According to r2SCAN with half a core hole, an O atom (neighbours Ga at 1.87 Å (which has 4 O), In at 2.17 Å (5 O), In at 2.20 Å (5 O), Zn at 2.36 Å (4 O)) in non-crystalline InGaZnO₄ formed by cooling at 3 kelvin per picosecond (pristine, quenched model 3, 1 eV broadening, energies calibrated against the measured ZnO peak) (remark: such values missed their lab check; a learned potential made the glass) has an onset of the O K-edge absorption (where the cross-section reaches 0.25 Mb) of 531.91 eV, a centroid of the O K-edge absorption (over 528 to 548 eV) of 538.68 eV, a peak energy of the O K-edge absorption (1st of 3 peaks) of 536.4 eV, a peak energy of the O K-edge absorption (2nd of 3 peaks) of 538.5 eV and a peak energy of the O K-edge absorption (3rd of 3 peaks) of 544.6 eV.